Calculated properties

CsCl-type HoRh(100)/rhombohedral GeTe(11-20) stack; r²SCAN+rVV10 (remark: this method failed a lab check: work of separation); work of separation: 2.88 J/m²
trigonal BaMg2As2(0001)/tetragonal Nd2O2Te(101) heterojunction, fit 2; r²SCAN+rVV10 with HSE06 band edges (remark: 4f levels left out); band offset VBM(film) − VBM(substrate): 0.584 eV; band offset CBM(film) − CBM(substrate): -0.0149 eV
NiNaSbO4 (#13); r2SCAN; B_0: 79 GPa
orthorhombic perovskite BaTiO3(010)/hexagonal PbI2(0001) [4H polytype] stack; r²SCAN+rVV10; work of separation: 0.270 J/m²; shortest film–substrate distance: 3.33 angstrom; interface dipole potential: 0.182 eV